An As-for-O substitution (As_O) in tetragonal lead titanium oxide (#99) (1b site, CN = 1 (Ti), d_avg = 1.76 Å) was studied in G0W0@r2SCAN + r2SCAN relaxation energies (remark: an unsure finite-size correction; the host's gap is unsure; not converged with the cell's size; not checked against measurements), where its ε(+5/+3) − E_v equals 1.32 eV. Within r2SCAN+rVV10 + spin-orbit coupling, the W-vacancy defect in a free-standing WS₂ monolayer (2H, tensile strain ε_xx = ε_yy = 4%) (remark: such values missed their lab check) is found to have an ε(0/−1) − E_v of 0.58 eV, an E_c − ε(0/−1) of 0.40 eV, a position of the 0/-1 defect transition level relative to E_vac of -5.09 eV, an ε(−1/−2) − E_v of 1.50 eV, an E_c − ε(−1/−2) of -0.52 eV and a position of the -1/-2 defect transition level relative to E_vac of -4.17 eV. A vacancy of Ga in CuAu-I ordered InGaAs2 (P-4m2) (net spin 1 μB at charge -2 and 0 μB at charge -3) was studied in HSE, where its ε(−2/−3) − E_v equals 0.56 eV and its E_c − ε(−2/−3) equals 0.07 eV. An Au-for-Hf substitution (Au_Hf) in monoclinic hafnium dioxide (#14) (global-minimum configuration found for each charge state) was studied in HSEsol (remark: not checked against measurements), where its ε(+2/+1) − E_v equals 0.21 eV, its pressure coefficient of ε(+2/+1) − E_V equals 12 meV/GPa and its d(E_C − E_T)/dp, +2/+1 level equals 0 meV/GPa. Within r2SCAN+rVV10 with HSE06 band edges, an Ag-for-Mo substitution (Ag_Mo) in molybdenite (molybdenum(IV) sulfide) (#194) (remark: less sure for a partly filled d or f shell; a charge may not be stable) is found to have an ε(+1/0) − E_v of 0.04 eV and an E_c − ε(+1/0) of 1.44 eV. Within DD-PBE0 on r2SCAN geometries, Cu_i in amorphous Hf₂Si₂O₅N₂ (most stable site in each amorphous cell, cell-averaged) (remark: not checked against measurements; a learned potential made the glass) is found to have an ε(+2/+1) − E_v of 1.76 eV and an ε(+1/−1) − E_v of 3.55 eV. Within rev-vdW-DF2, Fe_W–V_Se complex in free-standing monolayer 2H-WSe₂ (remark: such values missed their lab check) is found to have an ε(−1/−2) − E_v of 2.42 eV, an E_c − ε(−1/−2) of -0.82 eV and a position of the -1/-2 defect transition level relative to E_vac of -2.89 eV. Within HSE, the adsorbed H atom on suspended monolayer GeS with the puckered, black-phosphorus-like structure (remark: such values missed their lab check) is found to have an ε(+1/−1) − E_v of 1.44 eV, an E_c − ε(+1/−1) of 1.02 eV and a position of the +1/-1 defect transition level relative to E_vac of -4.16 eV. A Ce-for-Si substitution (Ce_Si) in β-trisilicon tetranitride was studied in HSE (remark: less sure for a partly filled d or f shell; the host's gap may be too narrow; not checked against measurements), where its ε(0/−1) − E_v equals 3.05 eV and its E_c − ε(0/−1) equals 2.72 eV. Within DD-RSH-CAM, Ba on Al's site in α-Al2O3 (R-3c) (remark: a charge may not be stable; a lower state may be missing; the host's gap may be too wide; this method missed its lab check) is found to have an ε(+3/+2) − E_v of 0.16 eV and an E_c − ε(+3/+2) of 9.82 eV. Within DD-RSH-CAM, In on Mg's site in MgO (Fm-3m) (remark: a lower state may be missing; the host's gap may be too wide; this method missed its lab check) is found to have an ε(+1/−1) − E_v of 7.39 eV and an E_c − ε(+1/−1) of 1.14 eV. Within r2SCAN+rVV10 + spin-orbit coupling, O₂ group replacing one S atom in a suspended 1T-HfS₂ monolayer (remark: the same atoms are lower as another defect; one charge is never the lowest in HSE06 (negative U); such values missed their lab check) is found to have an ε(+2/+1) − E_v of -0.28 eV, an E_c − ε(+2/+1) of 1.84 eV, a position of the +2/+1 defect transition level relative to E_vac of -6.92 eV, an ε(+1/0) − E_v of -0.57 eV, an E_c − ε(+1/0) of 2.14 eV and a position of the +1/0 defect transition level relative to E_vac of -7.21 eV.